First-principles data

crystal, space group, theory, bulk modulus [GPa]
TiSi2O6, #15, DFT-r2SCAN, 19
GdBiV5O14(PO4), #1, DFT-r2SCAN, 29
LiCa2Ni2, #166, DFT-r2SCAN, 22
La2Ru2Ga3, #2, DFT-r2SCAN, 97
Ti4SnC3, #194, DFT-r2SCAN, 186
Sb7P, #160, r²SCAN+D4, 38
ZrNbGa4, #12, DFT-r2SCAN, 123
Be18Hf18TiTe18, #25, r²SCAN+rVV10, 57
ZrHgSiTe, #129, r²SCAN+rVV10, 35
Co2TcO4(OH)3, R-3, r²SCAN+U+rVV10, 49
Mn4Fe3CuAs4, Pm, DFT-r2SCAN, 89
Sr3IrO6, #206, r²SCAN+rVV10, 105
Zr2O3Se, #129, r²SCAN+rVV10, 88
Rb2BaTi2O6, I4/mmm, DFT-r2SCAN, 76
Zr5Al13Ge2, I4/m, DFT-r2SCAN, 111
GaAlAs2O8, #2, DFT-r2SCAN, 240